DFT results

r2SCAN+D3(BJ)+SOC predicts that Zr6RhSn in Pm-3 has a N(E) within ~0.2 eV of E$_{F}$ of 1.204 states/eV per atom. r2SCAN+SOC gives TaIr2Ga in I4/mmm a N(E) within ~0.2 eV of E$_{F}$ of 0.159 states/eV per atom and an average Fermi velocity of 4.871 10⁵ m/s. r2SCAN+SOC gives molybdenum vanadium carbide (MoVC) in P2$_{1}$/m, No. 11 a N(E) within ~0.2 eV of E$_{F}$ of 0.491 states/eV per atom. AM05 gives the Ni-Sn compound Ni$_{3}$Sn in I4/mmm, No. 139 a N(E) within ~0.2 eV of E$_{F}$ of 0.619 states/eV per atom, an average Fermi velocity of 4.099 10⁵ m/s, a Drude plasma energy ħω_p averaged over directions of 5.142 eV, a basal-plane Drude plasma energy ħω_p of 4.395 eV, an ω$_{p}$ ∥ c of 6.378 eV and a mean ρ$_{0}$ × λ over crystal directions of 9.186 10⁻¹⁶ Ω m². DFT (LDA) predicts that CsCl-type LiPd in Pm-3m (+2% biaxial strain in the (111) plane) has a N(E) within ~0.2 eV of E$_{F}$ of 0.349 states/eV per atom, an average Fermi velocity of 7.724 10⁵ m/s, a strain energy per atom of 5.086 meV per atom and a direction-averaged in-plane stress σ$_{ip}$ (positive for tension) of 3.531 GPa. AM05 gives niobium carbide (Nb$_{2}$C) in P$\bar{3}$m1, No. 164 a N(E) within ~0.2 eV of E$_{F}$ of 0.496 states/eV per atom and an average Fermi velocity of 2.922 10⁵ m/s. hybrid DFT (HSE06) gives the W-Ru compound WRu$_{3}$ in Cmmm, No. 65 (at the lattice parameters of WMo$_{3}$) a N(E) within ~0.2 eV of E$_{F}$ of 1.222 states/eV per atom and an average Fermi velocity of 3.565 10⁵ m/s. vdW-DF3-opt1 gives the Ca-Pt-Al compound CaPtAl$_{3}$ in I4mm, No. 107 a N(E) within ~0.2 eV of E$_{F}$ of 0.429 states/eV per atom.